Within LAK on r2SCAN geometries, a Zn atom (bonded to 4 O; 2.47 Å from the defect) at interstitial H (charge -1; as H on metal; nearest metals Zn at 1.6 Å, In at 2.0 Å, Zn at 2.5 Å, Zn at 2.5 Å and Ga at 3.0 Å) in amorphous form of InGaZnO4 (remark: such values missed their lab check; a learned potential made the glass; usually not the lowest form at this charge) is found to have a ⁶⁷Zn NMR quadrupolar coupling parameter C_Q of 18.7 MHz.
A Zn atom (bonded to 5 O; to 4 O without the defect; 3.63 Å from the defect) at interstitial H (charge -1; as a hydroxyl; nearest metals Ga at 2.2 Å, Zn at 2.2 Å, Ga at 2.5 Å, Zn at 2.6 Å and In at 3.1 Å) in amorphous 4:2:3 indium-gallium-zinc oxide was studied in LAK on r2SCAN geometries (remark: such values missed their lab check; a learned potential made the glass; metals trap two of the electrons, and in HSE06 such forms are almost never as stable as charge +1; includes a lasting rearrangement of the glass), where its ⁶⁷Zn NMR quadrupolar coupling parameter C_Q equals 24.6 MHz.
Within HSE06 on r2SCAN geometries, a Zn atom (bonded to 4 O; 3.82 Å from the defect) at interstitial H (charge -1; as a hydroxyl; nearest metals In at 2.6 Å, In at 2.6 Å, Ga at 2.7 Å, Zn at 2.8 Å and In at 3.1 Å) in amorphous 3:1:2 indium-gallium-zinc oxide (remark: such values missed their lab check; a learned potential made the glass; it may ionize in a larger cell; metals trap two of the electrons, and in HSE06 such forms are almost never as stable as charge +1) is found to have a ⁶⁷Zn NMR quadrupolar coupling parameter C_Q of 21.7 MHz.
Within DFT (r2SCAN), a Zn atom (bonded to 4 O; to 3 O without the defect; 3.18 Å from the defect) at an O vacancy (charge 0; the missing O was bonded to 2 Ga and 1 Zn; nearest metals Ga at 1.4 Å, Ga at 1.4 Å, Zn at 2.1 Å, In at 3.1 Å and Zn at 3.2 Å) in amorphous 1:1:2 indium-gallium-zinc oxide (remark: such values missed their lab check; a learned potential made the glass) is found to have a ⁶⁷Zn NMR quadrupolar coupling parameter C_Q of -30.7 MHz and a quadrupolar asymmetry of 0.53.
A Zn atom (bonded to 4 O; 3.56 Å from the defect) at an O vacancy holding one H (charge -1; as H on metal; the missing O was bonded to 1 Ga and 2 Zn; nearest metals Zn at 1.6 Å, Zn at 1.7 Å, Zn at 2.1 Å, Zn at 2.2 Å and Zn at 3.3 Å) in amorphous 1:1:4 indium-gallium-zinc oxide was studied in LAK on r2SCAN geometries (remark: such values missed their lab check; a learned potential made the glass; it may ionize in a larger cell; metals trap two of the electrons, and in HSE06 such forms are almost never as stable as charge +1; includes a lasting rearrangement of the glass), where its ⁶⁷Zn NMR quadrupolar coupling parameter C_Q equals 14.2 MHz.
Within DFT (r2SCAN), a Zn atom (bonded to 4 O; 3.17 Å from the defect) (the higher in coupling of 2 such) at an O vacancy holding two H (charge +2; as one H on metal and a hydroxyl; the missing O was bonded to 3 In and 1 Zn; nearest metals Zn at 1.9 Å, In at 2.2 Å, In at 2.2 Å, In at 2.7 Å and Zn at 3.3 Å) in non-crystalline In-Zn oxide of metal composition In:Zn = 1:1 (remark: such values missed their lab check; a learned potential made the glass; the structure isn't a minimum in HSE06) is found to have a ⁶⁷Zn NMR quadrupolar coupling parameter C_Q of -14.0 MHz and a quadrupolar asymmetry of 0.83.
Within r2SCAN with semicore states, a Zn atom (bonded to 4 O at 1.88 to 2.01 Å) in amorphous Ga-Zn oxide (Ga:Zn = 1:2) (defect-free, quenched sample 1) (remark: such values missed their lab check; a learned potential made the glass) is found to have a ⁶⁷Zn NMR quadrupolar coupling parameter C_Q of -21.5 MHz.
A Zn atom (bonded to 4 O; 3.93 Å from the defect) (the higher in coupling of 2 such) at an O vacancy holding one H (charge +1; as H on metal; the missing O was bonded to 1 In and 3 Zn; nearest metals Zn at 1.9 Å, Zn at 1.9 Å, Zn at 2.5 Å, In at 2.7 Å and In at 3.3 Å) in amorphous In-Zn oxide (In:Zn = 1:3) was studied in HSE06 on r2SCAN geometries (remark: such values missed their lab check; a learned potential made the glass; the structure isn't a minimum in HSE06), where its ⁶⁷Zn NMR quadrupolar coupling parameter C_Q equals 19.6 MHz.